Simulation summary

r²SCAN+rVV10 run on isolated Co atom on Cu(111) precovered with 1/4 monolayer of N (remark: the adatom is metastable, as it's lower once it enters or rearranges the surface; functionals disagree on its spin; the added element's arrangement is assumed) finished: shortest distance to an N atom at the most stable adsorption site = 1.79 Å, had at the global-minimum site (zero at the clean surface's outermost atom) = 0.75 Å, net atomic charge from Bader analysis at the most stable site = 0.89 e, unsigned Hirshfeld spin moment of the adatom in its ground-state adsorption site = 2.18 Bohr magnetons
r²SCAN+rVV10 run on single Ti adatom on monolayer h-BN finished: shortest distance to an N atom at the most stable adsorption site = 2.49 Å, had at the global-minimum site (zero at the clean surface's outermost atom) = 2.07 Å, net atomic charge from Bader analysis at the most stable site = 0.38 e, unsigned Hirshfeld spin moment of the adatom in its ground-state adsorption site = 3.23 Bohr magnetons
r²SCAN+rVV10 run on lone Mg ad-atom directly on TiN(100), with no layer in between (remark: the program warned about an electronic state) finished: nearest-neighbor N distance at the saddle point of the minimum-barrier hop = 2.96 Å, Δz from the clean surface's topmost atom, at the saddle point of the hop with the lowest activation energy = 2.55 Å, atoms-in-molecules (AIM) charge at the saddle point of the minimum-barrier hop = 0.22 e, magnitude of the adatom's Hirshfeld magnetic moment (spin only) at the easiest hop's transition state = 0.00 Bohr magnetons
r²SCAN+rVV10 run on a single Zr adatom on bare ZrN(100) (remark: the program warned about an electronic state) finished: shortest distance to an N atom at the most stable adsorption site = 2.08 Å, had at the global-minimum site (zero at the clean surface's outermost atom) = 2.02 Å, net atomic charge from Bader analysis at the most stable site = 0.14 e, unsigned Hirshfeld spin moment of the adatom in its ground-state adsorption site = 1.05 Bohr magnetons